Q: What does r²SCAN give for a N substitutional on O in Sc3PdO (Cmcm, #63) (1 out of 6)?
A: The lattice constant a is 3.340 Å, the cell parameter along the b axis is 11.62 Å, the c lattice constant is 8.534 Å, the average bond length at the dopant site (6 nearest neighbors) is 2.237 Å and the ΔV_atom/V_atom is 0.150 %.

Task: estimate the rev-vdW-DF2 result for cubic perovskite BaNbO3 (remark: doubtful: the k-mesh, or the interpolation on it, may be too coarse).
Answer: DOS within ~0.4 eV of E_F 0.293 states/eV per atom

Task: estimate the GGA-PBEsol result for a neutral vacant Te site (site 1 of 6) in a sheet of BiIn2SbTe6 (relative to the pure elements, supercell of 20 atoms).
Answer: formation enthalpy 1.10 eV

Q: What does r²SCAN give for Ag2Zn2AlGaSe6 (P1, #1)?
A: The average electron effective mass is 0.13 m₀.